{"compound": "Ti_In defect near the interface between amorphous HfO₂ and the amorphous In₂O₃ beneath it", "system": "within non-crystalline In₂O₃, 3.0 Å from interface no. 1", "method": "HSE", "remark": "one site in one model; shallow levels aren't counted", "stable charge with the Fermi level at the VBM of amorphous In2O3 [e]": 3, "stable charge with the Fermi level at the CBM of amorphous In2O3 [e]": 1}